LAK on r2SCAN geometries run on amorphous In-Ga-Zn-O (In:Ga:Zn = 2:1:2), Ga atom (neighbours O at 1.83, 1.87 and 1.88 Å; H at 1.58 Å; nearest metal In at 3.04 Å; 1.58 Å from the defect) at an O vacancy holding one H (charge -1; as H on metal; the missing O was bonded to 1 Ga and 3 Zn; nearest metals Zn at 1.7 Å, Ga at 2.1 Å, Zn at 2.5 Å, Zn at 2.8 Å and In at 2.8 Å) (remark: such values missed their lab check; a learned potential made the glass; it may ionize in a larger cell; metals trap two of the electrons, and in HSE06 such forms are almost never as stable as charge +1) finished: NQCC C_Q for Ga-71 = 19.0 MHz, EFG asymmetry parameter η = 0.79
rev-vdW-DF2 run on CHCO/Rh(100) finished: d_min(C–Rh), adsorbate C to surface Rh = 2.04 Å, internal C-H bond length of the adsorbate = 1.10 Å, d_C–C of the adsorbed species = 1.46 Å, internal C-O bond length of the adsorbate = 1.22 Å